Calculated properties

formula & space group & theory & remark & result \\
\hline
tetragonal NiIrCaP$_{2}$ & I-4m2, #119 & optB88-vdW & - & minimum optical phonon frequency ω$_{min}$ at the Γ point (imaginary modes negative) 84.18 cm-1 \\
orthorhombic PdRbCsS$_{2}$ & Imm2, #44 & PBEsol & - & minimum optical phonon frequency ω$_{min}$ at the Γ point (imaginary modes negative) 50.72 cm-1 \\
tetragonal Al$_{5}$Ni$_{2}$RuTi$_{2}$ & P4/mmm, #123 & MACE-MPA-0 (machine-learned potential) & - & minimum optical phonon frequency ω$_{min}$ at the Γ point (imaginary modes negative) 85.76 cm-1 \\
NaTl2AlF6 & Fm-3m & PBEsol & - & minimum optical phonon frequency ω$_{min}$ at the Γ point (imaginary modes negative) 50.50 cm-1 \\
tetragonal Au$_{8}$Co & I4/mmm, #139 & EAM (force field) & not the ground state & minimum optical phonon frequency ω$_{min}$ at the Γ point (imaginary modes negative) 60.57 cm-1 \\
tetragonal NbTa$_{2}$Hf$_{2}$C$_{5}$ & I4/mmm, #139 & SevenNet-l3i5 (machine-learned potential) & - & minimum optical phonon frequency ω$_{min}$ at the Γ point (imaginary modes negative) 77.88 cm-1 \\
monoclinic RhFeS$_{4}$ & P2$_{1}$/c, #14 & SevenNet-0 (machine-learned potential) & - & minimum optical phonon frequency ω$_{min}$ at the Γ point (imaginary modes negative) 75.96 cm-1 \\
monoclinic Al$_{3}$Pt$_{2}$Sr$_{2}$ & C2/m, #12 & MACE-MPA-0 (machine-learned potential) & - & minimum optical phonon frequency ω$_{min}$ at the Γ point (imaginary modes negative) 66.13 cm-1 \\
tetragonal Pd$_{8}$Cr & I4/mmm, #139 & PET-OMat-S (machine-learned potential) & not the ground state & minimum optical phonon frequency ω$_{min}$ at the Γ point (imaginary modes negative) 101.9 cm-1 \\
Nb$_{2}$WRuO$_{8}$ (niobium tungsten ruthenium oxide) & Cmmm & PET-OMat-S (machine-learned potential) & - & minimum optical phonon frequency ω$_{min}$ at the Γ point (imaginary modes negative) 122.2 cm-1 \\
monoclinic In$_{2}$CuSe$_{3}$Cl & Cm, #8 & SevenNet-l3i5 (machine-learned potential) & - & minimum optical phonon frequency ω$_{min}$ at the Γ point (imaginary modes negative) 39.58 cm-1 \\
rhombohedral LuNa$_{3}$Cl$_{6}$ & R-3, #148 & PBEsol & - & minimum optical phonon frequency ω$_{min}$ at the Γ point (imaginary modes negative) 73.25 cm-1; direction-averaged optical dielectric constant 2.712; direction-averaged n(0) 1.647; double refraction (n$_{e}$ − n$_{o}$) 0.040 \\